Simulation summary

At the a mean-field microkinetic model on r²SCAN+rVV10//rev-vdW-DF2 (worse than guessing on published processes) level, thermal ALD of CoSi on Co/Si-terminated CoSi(100) from CoCl2, then Si3H8 (doses: 10 Pa for 2 s then 100 Pa for 10 s, with 5 s purges) (remark: this model missed its lab check; growth from the precursor alone may be false; some by-products' volatility is assumed; the slab's lower magnetic state isn't used; no growth of CoSi; that may be false, as this functional puts deposition too far uphill) shows a net Co growth per cycle (100 °C) of 0.00 atoms/nm² and a net Si growth per cycle (100 °C) of 0.00 atoms/nm².